Simulation summary

With LAK on r2SCAN geometries, we obtain for an O atom (neighbours Zn at 1.95 Å (which has 4 O), In at 2.08 Å (4 O), In at 2.20 Å (6 O), Zn at 2.22 Å (5 O); 2.69 Å from the defect) at an O vacancy holding one H (charge +1; as H on metal; the missing O was bonded to 1 In and 3 Zn; nearest metals In at 2.0 Å, Zn at 2.1 Å, Zn at 2.2 Å, Zn at 2.7 Å and Zn at 3.2 Å) in amorphous 3:1:1 indium-gallium-zinc oxide (remark: such values missed their lab check; a learned potential made the glass) a ¹⁷O quadrupole coupling constant (C_Q) of 4.78 MHz and an asymmetry parameter η of the electric field gradient tensor of 0.23.
With rev-vdW-DF2 on r2SCAN+rVV10 geometries, we obtain for lone Ni atom on a substrate-free pristine 1T-PtS2 single layer (remark: the same calculation in r2SCAN+rVV10 missed its lab check; may not be converged) an E_TS (through-sheet penetration, free atom = 0) of -0.78 eV.